DFT-HSE06 run on Sc5Si2Te2, (001) film, about 11 Å thick (on the ordered crystal's own axes) finished: work function = 2.82 eV
DFT (LDA) run on Ni₄Au₂Si₇, (001)-oriented film, about 8 Å thick, with Pd for the outermost Ni finished: work function = 5.17 eV
DFT (LDA) run on Mo₂SeTe₃, neutral antisite molybdenum on the selenium sublattice in a sheet, 36-atom cell (remark: doubtful) finished: work function = 4.60 eV
HSE03 run on Pd₆Ge₂Sb(101̄0) [P6̄2m], 12.3 Å film finished: work function = 4.54 eV
HISS run on Co₂Pt₂Ni₅(100) [C2/m], 10.2 Å film finished: work function = 4.12 eV
DFT (LDA) run on Ti₂Sn(001) [I4/mmm], 9.0 Å film finished: work function = 3.76 eV
r2SCAN+rVV10 run on Ba₂AgCu(010) [P2₁/m], 9.3 Å film finished: work function = 2.55 eV
WC run on Au₂SnBi(001) [Pmmn], 7.8 Å film finished: work function = 4.24 eV